Calculated properties

We ran rMS-RPBEl on V substituting for Mo in A15 Mo3Pt (Pm-3n) (1 in 24) and found that its average DOS within approximately ±0.4 eV of the Fermi level is 0.990 states/eV per atom.
When Pb substituting for Bi in Cu4Sn3Bi (Pmm2) (1 in 4) is calculated with PBEsol, the average DOS within approximately ±0.4 eV of the Fermi level is 0.347 states/eV per atom.
We ran BLYP on Nb3Au (Pm-3n) and found that its average DOS within approximately ±0.4 eV of the Fermi level is 1.258 states/eV per atom.
We ran PBEsol+U on LaCrF6 (Fm-3m) and found that its highest spin moment of any atom is 2.884 μB.
We ran MS-B86bl on a two-dimensional structure of PdSnS4 (P2/m) (number of layers: 1) and found that its EA is 5.11 eV.
When the (001) surface of Ta8Pt (Fmmm) (6.8 Å film) is calculated with v2-sregTM, the vacuum work function is 4.87 eV.
When aluminum-site niobium (Nb_Al) in alpha-AgAlO2 (1 in every 13 substituted) is calculated with r2SCAN, the energy of substitution is 3.32 eV.
When ordered Ga0.2Al0.8N (Immm) is calculated with r²SCAN+rVV10, the effective mass of electrons is 0.55 m_e.
We ran PBEsol on B substituting for N in Ba2IrAgN (P4/mmm) (1 in 6) and found that its energy of substitution is 2.36 eV.
When Cr2CuAgSbS6 (C2) is calculated with M05-2X, the highest spin moment of any atom is 3.138 μB.
When neutral magnesium on the silicon site (Mg_Si) in MgLaCu2Si2 (C2/m) (supercell size: 24 atoms, reference: pure elements) is calculated with PET-MAD-S 1.6 (machine-learned potential), the defect formation enthalpy ΔHf is 1.48 eV.
When Sr2Ba3CdPb2Te8 (C2/m) is calculated with r2SCAN, the formation energy per atom is -1.42 eV per atom.
We ran HSE06 on CaPtZn3 (Cmcm) (remark: doubtful: it includes the strain energy of another functional's geometry) and found that its formation energy per atom is -0.49 eV per atom.
We ran PBEsol on TiAlCl6 (R-3) and found that its magnetization M is 0.12 μ_B/atom.
When Cl substituting for O in La2Y2Ge2O (I4/mmm) (1 in 5) is calculated with r2SCAN, the length of lattice vector a is 4.642 Å, the c lattice constant is 16.30 Å, the mean distance between the dopant and its 4 nearest neighbours is 2.502 Å and the relative variation of the volume per atom is 2.689 %.
When the (11-20) face of Ba2Pt6GaAs (R-3m) (13.4 Å slab) is calculated with r2SCAN, the surface formation energy is 0.95 J/m^2.
When SnPt3S4Se4 (P-3m1) is calculated with HSE06+D3(BJ), the calculated largest gap near EF is 0.912 eV and the calculated energy separation between the highest filled and lowest empty states is 0.912 eV.
When Mn2Fe2Co (R3m) is calculated with SevenNet-l3i5 (machine-learned potential), the lowest Γ-point phonon frequency excluding acoustic modes (imaginary reported as negative) is 85.63 1/cm.
We ran r2SCAN on a (0001) film of Mg4PdAu2 (about 15 Å thick (on the ordered crystal's own axes), with Ag for the outermost Mg) and found that its average DOS within approximately ±0.2 eV of the Fermi level is 0.350 states/eV per atom.
When Sc7CoCl12 (R-3) is calculated with r2SCAN, the length of lattice vector a is 13.23 Å and the c lattice constant is 9.248 Å.
When aluminum-site silicon (Si_Al) (next to 2 Al) in Y3CuAl3 (P-1) (1 in every 12 substituted) is calculated with r²SCAN+SOC (remark: doubtful: it includes the strain energy of another functional's geometry), the energy of substitution is -1.08 eV.
We ran r²SCAN+rVV10 on the (100) surface of MgNi6In5 (C2/m) (19.6 Å film) and found that its average DOS within approximately ±0.2 eV of the Fermi level is 0.530 states/eV per atom.
We ran PBEsol on La4Ag6CuNi (Fmm2) and found that its average DOS within approximately ±0.4 eV of the Fermi level is 0.725 states/eV per atom and its maximum phonon frequency at Γ (simulation cell) is 175.2 1/cm.
When a neutral Ga vacancy (next to 1 As and 3 P) in In3Ga4P4As3 (R3m) (42-atom cell) is calculated with PBEsol (remark: doubtful: the moment doesn't fit the electron count, so bands are partly filled on this k-mesh), the net spin magnetic moment per cell is 0.556 μB and the highest spin moment of any atom is 0.102 μB.